DFT results

Calculations on the gas-phase dissociative ionization e⁻ + SiH2Br → SiHBr + H⁺ + 2 e⁻ with PBE0-D3(BJ)//ωB97X-D3(BJ) (remark: not checked against measurements) yield an Eth (thermochemical, 0 K) of 16.21 eV.
Calculations on the gas-phase dissociative electron attachment e⁻ + Ta(NtBu)F3 → TaF3⁻ + NtBu with r²SCAN-D4//ωB97X-D3(BJ) (remark: not checked against measurements) yield an Eth (thermochemical, 0 K) of 5.16 eV.
With CCSD(T)//ωB97X-D3(BJ), we obtain for CH3⁻ formation from C2H5Cl by gas-phase DEA with loss of neutral CH2Cl (parent molecule: chloroethane) (remark: not checked against measurements) an Eth (thermochemical, 0 K) of 3.71 eV.
Calculations on the gas-phase dissociative ionization e⁻ + AgCl(PMe3) → AgCl⁺ + PMe3 + 2 e⁻ with ωB97M-V//ωB97X-D3(BJ) (remark: not checked against measurements) yield an Eth (thermochemical, 0 K) of 11.61 eV.
With r²SCAN-D4//ωB97X-D3(BJ), we obtain for the gas-phase dissociative ionization e⁻ + Hf(SMe)4 → Hf(SMe)3⁺ (rearranged) + SMe + 2 e⁻ (remark: not checked against measurements) an Eth (thermochemical, 0 K) of 10.06 eV.
With B2GP-PLYP-D3(BJ)//ωB97X-D3(BJ), we obtain for the gas-phase dissociative electron attachment e⁻ + Mo(NtBu)2Cl → Mo(NtBu)Cl⁻ + NtBu (remark: not checked against measurements; spin-contaminated) an Eth (thermochemical, 0 K) of 3.54 eV.
With B2GP-PLYP-D3(BJ)//ωB97X-D3(BJ), we obtain for the gas-phase dissociative electron attachment e⁻ + NiCl2(SMe2) → NiCl2⁻ + Me2S (remark: not checked against measurements) an Eth (thermochemical, 0 K) of -2.27 eV.
Calculations on the gas-phase reaction e + HfI → I⁺ + Hf + 2e with CCSD(T)//ωB97X-D3(BJ) (remark: not checked against measurements; includes a large, rough spin-orbit shift; an atom's spin-orbit lowering may be too small) yield an Eth (thermochemical, 0 K) of 13.71 eV.
With PBE0-D3(BJ)//ωB97X-D3(BJ), we obtain for the gas-phase electron–C5F10O collision process yielding the (CF3)2CFC(O)CF2⁺ fragment ion, a neutral F atom and 2 free electrons (parent molecule: perfluoro(3-methyl-2-butanone)) an Eth (thermochemical, 0 K) of 13.98 eV.
With r²SCAN-D4//ωB97X-D3(BJ), we obtain for the electron-impact fragmentation of PtCl(CO) gas into the anion PtCl⁻ and the cation CO⁺ (remark: not checked against measurements) an Eth (thermochemical, 0 K) of 14.56 eV.
Calculations on the gas-phase dissociative electron attachment e⁻ + Hf(MeCp)(NMe2) → Hf(NMe2) + MeCp⁻ with PBE0-D3(BJ)//ωB97X-D3(BJ) (remark: not checked against measurements; a ground state's spin is unsure) yield an Eth (thermochemical, 0 K) of 2.55 eV.
Calculations on the gas-phase dissociative ionization e⁻ + GeH2(NH2)2 → GeH(NH2)2⁺ + H + 2 e⁻ with CCSD(T)//ωB97X-D3(BJ) (remark: not checked against measurements) yield an Eth (thermochemical, 0 K) of 9.74 eV.
With B2GP-PLYP-D3(BJ)//ωB97X-D3(BJ), we obtain for the gas-phase dissociative ionization e⁻ + InFBr → InBr + F⁺ + 2 e⁻ (remark: not checked against measurements) an Eth (thermochemical, 0 K) of 20.03 eV.
With r²SCAN-D4//ωB97X-D3(BJ), we obtain for the gas-phase dissociative electron attachment e⁻ + Ta(NtBu)Br3 → Ta(NtBu)Br2 + Br⁻ (remark: not checked against measurements) an Eth (thermochemical, 0 K) of 0.99 eV.
With ωB97M-V//ωB97X-D3(BJ), we obtain for TeCl(g) + e⁻ → Te(g) + Cl⁻(g) (remark: not checked against measurements) an Eth (thermochemical, 0 K) of -0.93 eV.
With ωB97M-V//ωB97X-D3(BJ), we obtain for the gas-phase dissociative ionization e⁻ + La(OMe)2 → La(OMe)⁺ + OCH3 + 2 e⁻ (remark: not checked against measurements) an Eth (thermochemical, 0 K) of 9.81 eV.